Simulation summary

Q: What does ωB97M-V//ωB97X-D3(BJ) give for gaseous SbH(OEt) (name: ethoxohydridoantimony) (remark: not checked against measurements)?
A: The adiabatic electron affinity is 1.26 eV.

Task: estimate the r2SCAN+rVV10 result for the (010) 180° domain wall in orthorhombic Pca21 ZrO2 (with the tetragonal pattern reversed and the polar layers in register, which is locally Pbca, strained across the polar axis by 0% along a and +1.5% along b) (remark: not checked against measurements).
Answer: computed band gap (of a single domain, on the supercell's k-mesh) 4.39 eV, computed band gap (with the walls, on the supercell's k-mesh) 4.27 eV, valence band edge relative to a single domain's -0.01 eV and conduction band edge relative to a single domain's -0.12 eV

Q: What does hybrid DFT (HSE06) give for an interstitial arsenic atom in diamond cubic Si (charge 0, spin 1/2, about Cs symmetry, nucleus: Si with 4 Si at 2.31 to 2.36 Å, 3.77 Å from the atom with the most spin, mean of 2 alike)?
A: The net spin on the atom (in its Voronoi cell) is 0.019 electrons, the net s spin on the atom (in its PAW sphere) is 0.004 electrons and the net p spin on the atom (in its PAW sphere) is 0.006 electrons.

Task: estimate the optB88-vdW//r2SCAN+rVV10 result for the reaction [C2H3N3]* + Ru(tmm)(CO)3 → [C2H3N3]Ru(tmm)(CO)2* + CO (Ru(tmm)(CO)3 = tricarbonyl(trimethylenemethane)ruthenium) at a full inhibitor layer of 1,2,4-triazole (bound by triazole → C2H3N3*; 3.8 per nm²) on bare Ru(0001) surface (1.57 nm² cell) (remark: not checked against measurements; the separated products may be too high).
Answer: reaction energy (from the separated reactants to the separated products) 0.63 eV

Task: estimate the ωB97M-V//ωB97X-D3(BJ) result for gaseous CdF2 (name: cadmium difluoride).
Answer: change in the cation's energy on relaxing from the neutral's geometry -0.22 eV and change in the anion's energy on relaxing from the neutral's geometry -0.78 eV

Task: estimate the r2SCAN+rVV10 result for one CH4 molecule in hydrogenated amorphous SiCN with 39 atomic percent hydrogen (simulated as Si36N22C28H54) (at one cell's lowest site, centred 2.33 Å from the nearest atom of the undisturbed glass, closest contact H to H 2.15 Å, at rest) (remark: the glass is a bond-switching model).
Answer: Bader charge of the molecule -0.02 e, longest bond length in the molecule 1.092 Å, largest displacement of an atom of the glass 0.17 Å and strain energy of the glass 0.02 eV

Task: estimate the LAK + defect scattering theory result for off-center P on Zr's site in ZrSi2 (Cmcm, orthorhombic) (remark: not checked against measurements).
Answer: residual resistivity in the dilute limit (averaged over directions) 34.1 μΩ cm per at.%

Q: What does r2SCAN-D4//ωB97X-D3(BJ) give for the ligand redistribution Co(CH2CHCH2)(CO)3(g) + BH3(g) → CoH(CO)3(g) + BH2CH2CHCH2(g) (remark: not checked against measurements)?
A: The reaction enthalpy at 298 K is 70.6 kJ/mol.

Q: What does r2SCAN+rVV10 give for the reaction ethanedithiol → HS* + C2H4* + HS* (in which further bonds part too; ethanedithiol = 1,2-ethanedithiol) on bare Cu(111) surface (0.88 nm² cell) (remark: this method missed its lab check on barriers)?
A: The activation barrier (from the adsorbed state) is 0.59 eV and the transition-state energy (relative to the separated reactants) is -0.64 eV.

Task: estimate the LAK on r2SCAN geometries result for an In atom (bonded to 5 O; 3.35 Å from the defect) at an O vacancy (charge +2; the missing O was bonded to 1 In, 1 Ga and 1 Zn; nearest metals Ga at 2.1 Å, In at 2.5 Å, Zn at 2.5 Å, In at 3.3 Å and Ga at 3.4 Å) in a-InGaZnO4 (low density, 4.75 g/cc) (remark: such values missed their lab check, which had only other elements; a learned potential made the glass).
Answer: quadrupole coupling C_Q of ¹¹⁵In -137 MHz

Q: What does RPBE at r2SCAN's lattice give for the silicon–hydrogen complex (Si_Ga–H_i) in cubic GaAs (charge 0, C3v symmetry, local vibrational mode: the highest of 3, mainly a stretch of Si-H)?
A: The harmonic wavenumber (64-site cell, one k-point) is 1850 cm-1.

Q: What does HSE06 on r2SCAN+rVV10 geometries give for Pca2₁ Hf0.5Zr0.5O2 with 6.25% Sc on cation sites, compensated by vacancies on 1.56% of O sites ((111) film at +3% biaxial strain, one quasi-random Hf15Zr15Sc2O63 cell) (remark: not checked against measurements)?
A: The computed band gap (counting any defect levels) is 5.11 eV.